At the optB88-vdW//r2SCAN+rVV10 level, the reaction RuO4 → RuO4* (with its Ru=O added across a bond of the surface's Si, which opens) on α-cristobalite SiO2(101) with 4.9 OCH3 per nm² (1.63 nm² cell) (remark: not checked against measurements; the product is barely a minimum) shows a reaction energy with the products still adsorbed, referenced to the separated reactants of 1.43 eV. At the transition-state theory on r2SCAN+rVV10 level, the reaction Mo(CO)6 → Mo(CO)5* + CO on OH-covered m-HfO2(-111) (terminal hydroxyls: 2.3 nm⁻², bridging hydroxyls: 2.3 nm⁻²) (surface cell area 1.31 nm², p = 10 Pa) (remark: this method missed its lab check on sticking probabilities; with estimated vibrations) shows a log10 of the net rate per site in s⁻¹ at 150 °C, ignoring competing reactions of -5.2, a log10 of the net rate per site in s⁻¹ at 250 °C, ignoring competing reactions of -4.3, a log10 of the net rate per site in s⁻¹ at 350 °C, ignoring competing reactions of -3.7 and a log10 of the net rate per site in s⁻¹ at 450 °C, ignoring competing reactions of -3.2. At the r2SCAN+rVV10 level, the reaction ZrCp(NMe2)3 → Zr(C5H5)(NMe2)2* + NMe2* (ZrCp(NMe2)3 = (cyclopentadienyl)tris(dimethylamido)zirconium) on clean (100)-oriented TiN surface (1.16 nm² of surface per supercell) (remark: not checked against measurements) shows a reaction energy with the products still adsorbed, referenced to the separated reactants of -2.86 eV. At the transition-state theory on rev-vdW-DF2//r2SCAN+rVV10 level, the reaction Ir(acac)3 → Ir(acac)2* + acac* (Ir(acac)3 = tris(acetylacetonato)iridium) on bare Ru(0001) surface (surface cell area 1.57 nm², p = 10 Pa) (remark: this method missed its lab check on sticking probabilities; crowded by its periodic images; the adsorbed molecule has a nearly broken bond; the product can fall back, so it assumes a further step that takes 1 s; with estimated vibrations) shows a log10 of the net rate per site in s⁻¹ at 150 °C, ignoring competing reactions of -2.2, a log10 of the net rate per site in s⁻¹ at 250 °C, ignoring competing reactions of -0.5, a log10 of the net rate per site in s⁻¹ at 350 °C, ignoring competing reactions of -0.4 and a log10 of the net rate per site in s⁻¹ at 450 °C, ignoring competing reactions of -0.3. At the transition-state theory on optB88-vdW//r2SCAN+rVV10 level, the reaction Ru(EtCp)2 → C14H17Ru* + H* (by C-H scission; Ru(EtCp)2 = bis(ethylcyclopentadienyl)ruthenium) at a full inhibitor layer of butanethiol (bound by BuSH → C4H9S* + ½ H2; 5.9 per nm²) on bare Cu(100) surface (surface cell area 1.01 nm², p = 10 Pa) (remark: not checked against measurements; a surface atom is drawn up, over an unknown barrier; crowded by its periodic images; from a constrained structure, not a true saddle; its electronic state is in doubt; with estimated vibrations) shows an Arrhenius Ea of the reaction from the adsorbed state at 250 °C of 4.11 eV and a lg(k/s⁻¹) for the reaction starting from the adsorbed state, 250 °C of -25.9. According to transition-state theory on optB88-vdW//r2SCAN+rVV10, the reaction RuCp2 → Ru(C5H5)* + C5H5* (RuCp2 = bis(cyclopentadienyl)ruthenium) on amorphous Al2O3 bearing 7.2 fluorine atoms per square nanometer (surface cell area 1.11 nm², p = 10 Pa) (remark: r2SCAN+rVV10 missed its lab check on sticking probabilities; a lower path may exist; a structure isn't fully relaxed; one patch of a glass that a learned potential made; the product can fall back, so it assumes a further step that takes 1 s; the slab has a lower form) has a log10 of the net rate per site in s⁻¹ at 150 °C, ignoring competing reactions of -32.9, a log10 of the net rate per site in s⁻¹ at 250 °C, ignoring competing reactions of -29.0, a log10 of the net rate per site in s⁻¹ at 350 °C, ignoring competing reactions of -26.4 and a log10 of the net rate per site in s⁻¹ at 450 °C, ignoring competing reactions of -24.5. At the r2SCAN+rVV10 level, tricarbonyl(cycloheptatriene)molybdenum adsorbed on a full inhibitor layer of butanal (bound by butanal → C4H7O* + ½ H2; 4.0 per nm²) on bare W(110) surface (1.48 nm² of surface per supercell) (remark: not checked against measurements) shows a molecular adsorption energy (negative if bound) of -0.57 eV. At the transition-state theory on r2SCAN+rVV10 level, the reaction Ge-H* + MoO2Cl2 → Ge-(MoO2Cl2·H)* on Si0.5Ge0.5(100):OH,H with OH on Si and H on Ge in each dimer, alternating sides along the row (surface cell area 1.22 nm², p = 10 Pa) (remark: this method missed its lab check on sticking probabilities; a lower, reacted state exists; one random arrangement of the alloy; the product can fall back, so it assumes a further step that takes 1 s; with estimated vibrations) shows a log10 of the net rate per site in s⁻¹ at 150 °C, ignoring competing reactions of -5.0, a log10 of the net rate per site in s⁻¹ at 250 °C, ignoring competing reactions of -6.8, a log10 of the net rate per site in s⁻¹ at 350 °C, ignoring competing reactions of -7.9 and a log10 of the net rate per site in s⁻¹ at 450 °C, ignoring competing reactions of -8.8. At the transition-state theory on optB88-vdW//r2SCAN+rVV10 level, the reaction Ru(dmbd)(CO)3 → C9H9O3Ru* + H* (by C-H scission; Ru(dmbd)(CO)3 = tricarbonyl(2,3-dimethylbutadiene)ruthenium) on bare W-terminated (0001) WC (surface cell area 0.88 nm², p = 10 Pa) (remark: r2SCAN+rVV10 missed its lab check on sticking probabilities; a lower path may exist; crowded by its periodic images; with estimated vibrations) shows an Arrhenius Ea of the reaction from the adsorbed state at 250 °C of 0.73 eV, a lg(k/s⁻¹) for the reaction starting from the adsorbed state, 250 °C of 6.2, a log10 kr (reverse reaction, kr in s⁻¹) at 250 °C of -2.3 and a log10 of the reaction probability per surface collision at 250 °C of 0.0. At the r2SCAN+rVV10 level, the reaction Ru(dmbd)(CO)3 → C9H9O3Ru* + H* (by C-H scission; Ru(dmbd)(CO)3 = tricarbonyl(2,3-dimethylbutadiene)ruthenium) on clean (100)-oriented TiC surface (1.21 nm² of surface per supercell) shows a C–H separation at the saddle point for the bond that breaks of 1.56 Å and a lower limit of the transition-state imaginary frequency of 1100 cm⁻¹.